Formula & Space group & Case & Method & Remark & Result \\
\hline
pristine am-InGaZnO$_4$ surface & - & C atom (in C2H3O2; bonded to 2 O and C) of reacted acetic acid (split into C2H3O2 (on In and Zn) and H (on O)), θ = 0.86 nm⁻² & r2SCAN+rVV10 & one small patch, and a learned potential made the glass; other products may be lower & shortest bond length C-O 1.26 Å; longest bond length C-O 1.28 Å; bond length C-C 1.50 Å; height above the adsorbate-free surface's top heavy atom 0.5 Å \\
a-Al$_2$O$_3$ (7.2 F/nm²) & - & surface F atom (bonded to Al; accepting an H bond from O; 0.4 Å above the adsorbate-free surface's top heavy atom) beside intact adsorbed H2O, θ = 0.90 nm⁻² & r2SCAN+rVV10 & one small patch, and a learned potential made the glass; the surface is metastable, as it has a lower form; a bond of the surface opens & bond length F-Al 1.69 Å; hydrogen-bond length from H to its acceptor (accepted from O) 1.94 Å \\
O vacancy near an interface of the HfO$_2$/SiO$_2$/Si(001) stack & - & 0.5 Å into the amorphous SiO2 from interface 2, the first interface of SiO2 with HfO2, at a site bonded to 2 Hf + 1 Si & DFT (r2SCAN) & one site in one model; shallow levels aren't counted; the defect moves or rebonds away from this site & stable charge with the Fermi level at the VBM of Si 2 e; stable charge with the Fermi level at the CBM of Si 0.00 e \\
amorphous In-Ga-Zn-O (In:Ga:Zn = 3:1:2) & - & O atom (of a hydroxyl; neighbours Zn at 1.97 Å (which has 5 O), In at 2.31 Å (5 O), In at 2.34 Å (5 O); H at 0.998 Å; 1.0 Å from the defect) at interstitial H (charge +1; as a hydroxyl; nearest metals Zn at 2.3 Å, Zn at 2.3 Å, In at 2.6 Å, In at 2.9 Å and In at 3.0 Å), 1 eV broadening applied, energy calibrant: measured ZnO peak & r2SCAN with a full core hole & such values missed their lab check; a learned potential made the glass & onset of the O K-edge absorption (where the cross-section reaches 0.25 Mb) 533.16 eV; centroid of the O K-edge absorption (over 528 to 548 eV) 539.30 eV; peak energy of the O K-edge absorption (1st of 4 peaks) 535.1 eV; peak energy of the O K-edge absorption (2nd of 4 peaks) 537.0 eV; peak energy of the O K-edge absorption (3rd of 4 peaks) 539.5 eV; peak energy of the O K-edge absorption (4th of 4 peaks) 546.3 eV \\
free-standing (101) slab of tetragonal (P42/nmc) HfO$_2$ with 6 cation layers & - & indexed on a 3.6 × 3.6 × 5.2 Å cell, bare, doped with 1 Si for Hf per 45 Å² cell, dopants in the outermost cation layer & r2SCAN+rVV10 & this method missed its lab check; the doped film is only metastable & segregation energy from the film's middle (negative if favorable) -0.116 eV per Si \\
amorphous In-Ga oxide (In:Ga = 2:1) & - & O atom (bonded to 3 In and 1 Ga; 3.39 Å from the defect) at an O vacancy holding two H (charge 0; as two H on metals; the missing O was bonded to 4 In; nearest metals In at 2.1 Å, In at 2.2 Å, In at 2.6 Å, In at 2.6 Å and In at 3.5 Å) & DFT (r2SCAN) & not checked against measurements; a learned potential made the glass; with the core hole its sign may differ & initial-state O 1s binding-energy shift (relative to its element's mean in the defect-free film) 0.30 eV; initial-state O 1s binding-energy shift (relative to the same atom without the defect) 0.43 eV \\
Ir & Fm-3m & interstitial F atom, HF/H$_2$ atmosphere at 1 bar per gas, in the absence of compound formation & RPBE on rescaled r2SCAN geometries & not checked against measurements & log10 of the solubility in F atoms per host atom (100 °C) -101.5; log10 of the solubility in F atoms per host atom (400 °C) -58.4; log10 of the solubility in F atoms per host atom (800 °C) -38.4 \\
gaseous SnFCl⁻ & - & doublet, anion of: chlorofluorotin & ωB97X-D3(BJ) & - & Hirshfeld charge on the Sn atom -0.15 e; Hirshfeld charge on the F atom -0.41 e; Hirshfeld charge on the Cl atom -0.44 e; Hirshfeld spin population on the Sn atom 0.91; Hirshfeld spin population on the F atom 0.04; Hirshfeld spin population on the Cl atom 0.05 \\
first transition state in the aqueous cleavage of the B-O bond of B(OH)2-OPO(OH)2 (a cluster model of borophosphosilicate glass) by F⁻ & - & 3 further explicit waters, etchant at 1 mol/L, associative path; at this point: B-F forms and H transfer & ωB97M-V/SMD//B3LYP-D4 & - & B-O Wiberg bond order (bond to the leaving group) 0.81; intrinsic atomic orbital charge on the central B 0.93 e; intrinsic atomic orbital charge on the leaving O -0.85 e; B-F Wiberg bond order (forming bond) 0.25 \\
W on Ta's site in amorphous Ta50C25N25 & - & mean over sites & RPBE on r2SCAN geometries & not checked against measurements; a learned potential made the glass & substitution energy (against bulk W and bulk Ta) 1.15 eV \\
gaseous BMe2I & - & name: iododimethylborane & ωB97M-V without VV10//ωB97X-D3(BJ) & not checked against measurements & mean static electronic polarizability 11.2 Å³ \\
formation of atomic Cu and SiCl$_4$ from CuCl and SiCl$_3$ by gas-phase abstraction & - & - & ωB97X-D3(BJ) & - & activation entropy at 298 K and 1 bar (from separated reactants, doublet path) -151.4 J/(mol K); zero-point contribution to the activation enthalpy (from separated reactants, doublet path) 2.4 kJ/mol \\
NiSi & Pnma & vacancy-mediated migration of Sn, at a Si lattice site with a paired Si vacancy, cell axes ordered b < a < c, rich limits bounded by the pure elements or by spontaneously forming vacancies, no competing compounds included & RPBE on r2SCAN geometries & the same calculation in r2SCAN missed its lab check; an upper bound; diffusion in real samples may be far faster & activation energy of diffusion with equilibrium vacancies (Ni-rich) 1.62 eV; activation energy of diffusion with equilibrium vacancies (Si-rich) 2.55 eV \\
hydroxylated α-cristobalite SiO$_2$(101) with 4.9 single silanols per nm² & - & reaction O-MoCl2(OH)2* + H2O → O-MoCl(OH)3* + HCl (co-reactant's ligand exchange; following O-H* + MoCl5 → O-MoCl4* + HCl and then O-MoCl4* + H2O → O-MoCl3(OH)* + HCl and then O-MoCl3(OH)* + H2O → O-MoCl2(OH)2* + HCl; the grafted Mo is bonded to one O of the surface), 1.63 nm² supercell & ωB97M-V//r2SCAN+rVV10 & not checked against measurements; other bonds change too & reaction energy (from the separated reactants to the separated products) 0.19 eV; reaction energy (from the separated reactants to the adsorbed products, before desorption) -0.11 eV; desorption energy of the gaseous product 0.31 eV \\
an extra F atom in amorphous Ta4N5 & - & mean over cells, at the most stable site & DFT (r2SCAN) & a most stable site has a host atom moved to another place, and a lower one may have been missed; a learned potential made the glass & distance from F to the nearest host atom 2.13 Å; coordination number of F 3.7 \\
pair of neutral K and Tc atoms in vacuum & - & zero of energy at infinitely separated atoms, lowest electronic state obtained & scalar-relativistic CCSD(T) & not checked against measurements & interaction energy (0.7 Å apart) 513.1 eV; interaction energy (0.8 Å apart) 310.4 eV; interaction energy (0.9 Å apart) 189.0 eV; interaction energy (1 Å apart) 120.0 eV; interaction energy (1.1 Å apart) 77.96 eV; interaction energy (1.2 Å apart) 51.71 eV \\
first transition state in the aqueous cleavage of the Ge-O bond of Ge(OH)3-OSiH3 (a cluster model of SiGe's oxide) by HCl & - & 3 further explicit waters, etchant at 1 mol/L, its parts already together, associative path; at this point: Ge-Cl forms & ωB97M-V/SMD//B3LYP-D4 & - & Ge-O Wiberg bond order (bond to the leaving group) 0.75; intrinsic atomic orbital charge on the central Ge 1.72 e; intrinsic atomic orbital charge on the leaving O -0.97 e; Ge-Cl Wiberg bond order (forming bond) 0.21 \\
hydroxylated (-111) face of monoclinic-phase HfO$_2$ bearing 2.3 terminal and 2.3 bridging OH groups per square nanometer & - & surface Hf atom (bonded to 6 O, and to O and C of the adsorbate; 1.6 Å below the adsorbate-free surface's top heavy atom) beside intact adsorbed CO2, θ = 0.76 nm⁻² & HSE06 ΔSCF on r2SCAN+rVV10 geometries & its lab check passed, but had no case like this; at best metastable, as a reacted form is lower; less sure for a transition metal in a compound & core-level Hf 4f7/2 binding-energy shift (relative to the substrate's own line) 0.37 eV \\
(110) surface of molybdenum with a 2×1 superstructure of oxygen in threefold hollows at half-monolayer coverage & - & W atom (in F5W; bonded to 5 F, and to 2 O of the surface) of the adsorbed product of the step WF6 → WF5* + F*, θ = 0.89 nm⁻² & PBEsol ΔSCF on r2SCAN+rVV10 geometries & not checked against measurements; the product may have lower forms; less sure for a transition metal in a compound & core-level W 4f7/2 binding-energy shift (relative to W bonded to 6 F in gaseous WF6, after adding the adsorbate-free surface's work function) -5.91 eV \\
hexagonal BN & - & Sc at the B position & r2SCAN+rVV10 with HSE06 band edges & - & highest stable charge 1 e; lowest stable charge -1 e \\
H2S adsorbed on Si(111), with one F on each top Si atom & - & coverage 0.87 per nm², intact & RPBE-D3//r2SCAN+rVV10 & not checked against measurements; an idealized termination & adsorption energy (negative if bound) -0.09 eV \\
GaN & - & vacancy–F complex ($\mathrm{V_{Ga}}$–$\mathrm{F_{i}}$), charge +1, spin 3/2, about C3v symmetry, nucleus: Ga with 4 N at 1.94 to 1.95 Å, 3.46 Å from the atom with the most spin, mean of 3 alike & PBEsol on HSE06 geometries & a state with opposed spins is lower; the ground state is unsure & quadrupole coupling eQVzz/h of ⁶⁹Ga 2.37 MHz; net spin on the atom (in its Voronoi cell) -0.001 electrons \\
C & Fd-3m & helium interstitial at an intrinsic-type stacking fault with (111) fault plane, in the q = 0 charge state & r2SCAN (VASP) & not checked against measurements & segregation energy (on the lowest site in the fault, negative if bound) -1.460 eV \\
pair of neutral S and Sb atoms in vacuum & - & zero of energy at infinitely separated atoms, lowest electronic state obtained & scalar-relativistic Hartree-Fock & not checked against measurements & interaction energy (1.2 Å apart) 64.13 eV; interaction energy (1.3 Å apart) 43.24 eV; interaction energy (1.4 Å apart) 28.38 eV; interaction energy (1.5 Å apart) 17.91 eV; interaction energy (1.6 Å apart) 10.69 eV; interaction energy (1.8 Å apart) 2.727 eV \\